{"formula": "wurtzite cadmium(II) sulfide", "case": "interstitial aluminum atom (Al_i)", "xc": "DD-RSH-CAM", "remark": "the guest may have taken a host atom's site", "r_min(Al–S), charge state q = +3 [Å]": 2.22, "r_min(Al–S), charge state q = +2 [Å]": 2.26, "r_min(Al–S), charge state q = +1 [Å]": 2.30}
{"formula": "2H-tungsten disulphide", "case": "interstitial aluminum atom (Al_i)", "xc": "r²SCAN+rVV10", "r_min(Al–S), charge state q = +1 [Å]": 2.44}